DFT results

Task: estimate the PBE result for PbSiC2 in R3m (on the lattice of SnSiC2).
Answer: bulk elastic modulus 183 GPa

Q: What does SCAN give for a sheet of MnBiSbSe4?
A: The maximum site-projected spin moment is 4.313 μ_B.

Task: estimate the PBEsol result for O5 Ti1 W1 in #107 (remark: doubtful).
Answer: directional harmonic mean hole mass ⟨1/m_h*⟩⁻¹ 1.422 m0

Task: estimate the PET-OMAD-S (machine-learned potential) result for Al1 B1 P2 in #35 (remark: doubtful: it includes the strain energy of another functional's geometry).
Answer: ΔH_f 0.20 eV/atom

Q: What does GLLB-SC give for SbTiNbO6 in P-1?
A: The calculated E_g (direct) is 3.628 eV.

Q: What does LDA give for Ga4 In1 P4 Sb1 in #160 (-1% [0001] uniaxial strain)?
A: The strain energy is 0.938 meV/atom and the σ_uniaxial (tensile > 0) is -1.354 GPa.

Task: estimate the EDIP (force field) result for 2H-SiC in #186 (-1% [11-20] uniaxial strain).
Answer: lowest optical phonon frequency at Γ (imaginary shown as negative) 304.9 cm⁻¹

Q: What does GW (G₀W₀@PBE) give for ordered W0.5Mo0.5Te2 in #187?
A: The calculated electronic band gap is 1.09 eV.